First-principles data

## gas-phase reaction SiMe3(vinyl) → SiHMe3 + C2H2
r2SCAN-D4//PBE0-D3(BJ) results
remark: not checked against measurements
reaction enthalpy at 298 K: 191.9 kJ/mol

## gas-phase reaction Nb((CH3)3CN)(N(CH3)2)3 + SiH4 → Nb((CH3)3CNH)(N(CH3)2)3(SiH3)
ωB97M-V//ωB97X-D3(BJ) results
remark: not checked against measurements
reaction enthalpy at 298 K: 31.8 kJ/mol
Gibbs energy of reaction at 100 °C and 1 bar: 87.6 kJ/mol
Gibbs energy of reaction at 200 °C and 1 bar: 102.1 kJ/mol
Gibbs energy of reaction at 300 °C and 1 bar: 116.4 kJ/mol
Gibbs energy of reaction at 400 °C and 1 bar: 130.4 kJ/mol

## gas-phase reaction CH2CHCHCH2 → CH2CHCCH + H2
ωB97M(2)//PBE0-D3(BJ) results
remark: not checked against measurements
reaction enthalpy at 298 K: 181.5 kJ/mol

## gas-phase abstraction Rh(C2H4)2(acac) + OH → Rh(CH3C(O)CHC(CH2)O)(C2H4)2 + H2O, acac: acetylacetonate
PBE0-D3(BJ)//ωB97X-D3(BJ) results
remark: the same calculation in ωB97M-V missed its lab check on transition metals' reaction enthalpies
reaction enthalpy at 298 K: -98.5 kJ/mol

## the gas-phase reaction SiCl3(CH2CH2CH3) + SiF(OSiH3)3 → SiFCl2(CH2CH2CH3) + SiCl(OSiH3)3, second reactant: a molecular model of a fluoride; surface modeled: silica
PW6B95-D3(BJ)//ωB97X-D3(BJ) results
remark: not checked against measurements
reaction enthalpy at 298 K: 5.1 kJ/mol

## the gas-phase reaction Ti(C5Me5)(OiPr)3 → Ti(C5Me5)H(OiPr)2 + Me2CO
PBE0-D3(BJ) results
remark: not checked against measurements
reaction enthalpy at 298 K: 186.2 kJ/mol
reaction entropy at 298 K and 1 bar: 193 J/(mol K)

## gas-phase reaction Pb(NEtMe)4 → Pb(NHMe)(NEtMe)3 + C2H4
PBE0-D3(BJ) results
remark: not checked against measurements
reaction enthalpy at 298 K: 88.2 kJ/mol
reaction entropy at 298 K and 1 bar: 167 J/(mol K)

## gas-phase oxidative addition Ru(PhEt) + SiH2Cl2 → Ru(SiH2Cl)(PhEt)Cl, PhEt: ethylbenzene
r2SCAN-D4//ωB97X-D3(BJ) (ωB97X-V for some structures) results
remark: the same calculation in ωB97M-V missed its lab check on transition metals' reaction enthalpies
reaction enthalpy at 298 K: -230.0 kJ/mol